DFT results

Crystal & Symmetry & Method & Result \\
\hline
Pb2SnCl8 & C2/m & r2SCAN+rVV10 & volume per atom 27.8 A^3/atom \\
Ag2 La2 Si3 & Cmcm, orthorhombic & r²SCAN & ħω_p 2.35 eV; root-mean-square Fermi velocity 4.57 ×10⁵ m/s; ρ·λ 44.4 ×10⁻¹⁶ Ω m²; lowest plasma frequency ω$_p$ 1.43 eV; maximum plasma frequency 2.76 eV; ρλ product along the best axis 32.5 ×10⁻¹⁶ Ω m² \\
Au1 Rh4 Ti3 & R-3m, rhombohedral & r²SCAN & R(450 nm) 59 %; R(550 nm) 53 %; R(633 nm) 49 %; R(650 nm) 49 % \\
Ni3 Si2 Zr1 & C2/m, monoclinic & r²SCAN & distance between the nearest nickel and silicon atoms 2.18 Å; distance between the nearest zirconium and nickel atoms 2.79 Å; distance between the nearest zirconium and silicon atoms 2.80 Å \\